First-principles data

Q: What does a learned potential give for BaCuSi<sub>2</sub>As<sub>3</sub> in P-62m?
A: The MLIP-relaxed energy of the most stable alternative polymorph from a structure search relative to the MLIP-relaxed crystal is -63 meV atom⁻¹.

Task: estimate the a learned potential result for Bi<sub>2</sub>(CO<sub>3</sub>)<sub>2</sub>(SO<sub>4</sub>) in P-42<sub>1</sub>m.
Answer: MLIP-relaxed energy of the most stable alternative polymorph from a structure search relative to the MLIP-relaxed crystal -6 meV atom⁻¹

Q: What does a learned potential give for SrBe<sub>3</sub>P<sub>3</sub> in Pm-3n?
A: The MLIP-relaxed energy of the most stable alternative polymorph from a structure search relative to the MLIP-relaxed crystal is -14 meV atom⁻¹.

Q: What does a learned potential give for SiB<sub>2</sub>O<sub>5</sub> in C2?
A: The MLIP-relaxed energy of the most stable alternative polymorph from a structure search relative to the MLIP-relaxed crystal is 1 meV atom⁻¹.

Task: estimate the a learned potential result for Bi(CO<sub>3</sub>)(OH) in Pna2<sub>1</sub>.
Answer: MLIP-relaxed energy of the most stable alternative polymorph from a structure search relative to the MLIP-relaxed crystal -54 meV atom⁻¹

Task: estimate the a learned potential result for MgAgCd in I4mm.
Answer: MLIP-relaxed energy of the most stable alternative polymorph from a structure search relative to the MLIP-relaxed crystal 0.0 meV atom⁻¹

Task: estimate the a learned potential result for K<sub>2</sub>Pt<sub>2</sub>B in Fd-3m.
Answer: MLIP-relaxed energy of the most stable alternative polymorph from a structure search relative to the MLIP-relaxed crystal -373 meV atom⁻¹

Q: What does a learned potential give for lithium dihydrogen phosphate in Fdd2?
A: The MLIP-relaxed energy of the most stable alternative polymorph from a structure search relative to the MLIP-relaxed crystal is -72 meV atom⁻¹.

Q: What does a learned potential give for MgPdAs in F-43m?
A: The MLIP-relaxed energy of the most stable alternative polymorph from a structure search relative to the MLIP-relaxed crystal is -65 meV atom⁻¹.